## 5-layer stack of BN in Ab Ca Bc Ab Ba stacking, atomic planes listed from the bottom, A/B/C for anions and a/b/c for cations
LDA results
remark: not checked against measurements
ΔV (electrostatic potential averaged over atomic sites, layer 2 − layer 1, counted from the bottom): -131.8 mV
ΔV (electrostatic potential averaged over atomic sites, layer 3 − layer 2, counted from the bottom): -147.7 mV
ΔV (electrostatic potential averaged over atomic sites, layer 4 − layer 3, counted from the bottom): -145.2 mV
ΔV (electrostatic potential averaged over atomic sites, layer 5 − layer 4, counted from the bottom): -19.6 mV

## 5-layer stack of WS2 in AbA BcB CbC BcB CaC stacking, atomic planes listed from the bottom, A/B/C for anions and a/b/c for cations
r2SCAN+rVV10 results
remark: not checked against measurements
ΔV (electrostatic potential averaged over atomic sites, layer 2 − layer 1, counted from the bottom): -47.1 mV
2D electron density gained by layer 2 from layer 1 beneath it: 1.66 ×10¹² cm⁻²
ΔV (electrostatic potential averaged over atomic sites, layer 3 − layer 2, counted from the bottom): -0.3 mV
2D electron density gained by layer 3 from layer 2 beneath it: -0.02 ×10¹² cm⁻²
ΔV (electrostatic potential averaged over atomic sites, layer 4 − layer 3, counted from the bottom): 0.0 mV
2D electron density gained by layer 4 from layer 3 beneath it: -0.03 ×10¹² cm⁻²

## van der Waals stack of 3 MoS₂ monolayers arranged as AbA CaC AcA, atomic planes listed from the bottom, A/B/C for anions and a/b/c for cations
rev-vdW-DF2 with spin-orbit coupling results
remark: not checked against measurements
ΔV (electrostatic potential averaged over atomic sites, layer 2 − layer 1, counted from the bottom): 69.6 mV
ΔV (electrostatic potential averaged over atomic sites, layer 3 − layer 2, counted from the bottom): -8.8 mV

## 4 ML WSe₂ film with layer sequence (AbA)(BcB)(CaC)(AcA), atomic planes listed from the bottom, A/B/C for anions and a/b/c for cations
r2SCAN+rVV10 results
remark: not checked against measurements
ΔV (electrostatic potential averaged over atomic sites, layer 2 − layer 1, counted from the bottom): -40.3 mV
2D electron density gained by layer 2 from layer 1 beneath it: 1.34 ×10¹² cm⁻²
ΔV (electrostatic potential averaged over atomic sites, layer 3 − layer 2, counted from the bottom): -48.1 mV
2D electron density gained by layer 3 from layer 2 beneath it: 1.44 ×10¹² cm⁻²
ΔV (electrostatic potential averaged over atomic sites, layer 4 − layer 3, counted from the bottom): -7.9 mV
2D electron density gained by layer 4 from layer 3 beneath it: 0.08 ×10¹² cm⁻²

## 4-layer stack of InSe in AbbA BccB CaaC BccB stacking, atomic planes listed from the bottom, A/B/C for anions and a/b/c for cations
r2SCAN+rVV10 results
remark: not checked against measurements
ΔV (electrostatic potential averaged over atomic sites, layer 2 − layer 1, counted from the bottom): 12.6 mV
2D electron density gained by layer 2 from layer 1 beneath it: 0.19 ×10¹² cm⁻²
ΔV (electrostatic potential averaged over atomic sites, layer 3 − layer 2, counted from the bottom): -1.7 mV
2D electron density gained by layer 3 from layer 2 beneath it: 0.32 ×10¹² cm⁻²
ΔV (electrostatic potential averaged over atomic sites, layer 4 − layer 3, counted from the bottom): -11.5 mV
2D electron density gained by layer 4 from layer 3 beneath it: -0.22 ×10¹² cm⁻²

## 4-layer stack of H-MoTe2 in AbA BcB AbA BaB stacking, atomic planes listed from the bottom, A/B/C for anions and a/b/c for cations
LDA results
remark: not checked against measurements
ΔV (electrostatic potential averaged over atomic sites, layer 2 − layer 1, counted from the bottom): -48.8 mV
ΔV (electrostatic potential averaged over atomic sites, layer 3 − layer 2, counted from the bottom): 60.9 mV
ΔV (electrostatic potential averaged over atomic sites, layer 4 − layer 3, counted from the bottom): -10.5 mV

## stack of α-In2Se3 (fourfold side down), α-In2Se3 (fourfold side up) and α-In2Se3 (fourfold side down) (bottom to top) in AbBcA CbAaC BcCaB stacking, atomic planes listed from the bottom, A/B/C for anions and a/b/c for cations
rev-vdW-DF2 results
remark: not checked against measurements
ΔV (electrostatic potential averaged over atomic sites, layer 2 − layer 1, counted from the bottom): -27.7 mV
ΔV (electrostatic potential averaged over atomic sites, layer 3 − layer 2, counted from the bottom): -6.6 mV

## a 4-layer stack of MoSe2 in AbA BcB CaC AcA stacking, sites lettered from the bottom, anions in capitals
r2SCAN+rVV10 results
remark: not checked against measurements
ΔV (electrostatic potential averaged over atomic sites, layer 2 − layer 1, counted from the bottom): -40.6 mV
2D electron density gained by layer 2 from layer 1 beneath it: 1.41 ×10¹² cm⁻²
ΔV (electrostatic potential averaged over atomic sites, layer 3 − layer 2, counted from the bottom): -49.1 mV
2D electron density gained by layer 3 from layer 2 beneath it: 1.51 ×10¹² cm⁻²
ΔV (electrostatic potential averaged over atomic sites, layer 4 − layer 3, counted from the bottom): -8.7 mV
2D electron density gained by layer 4 from layer 3 beneath it: 0.08 ×10¹² cm⁻²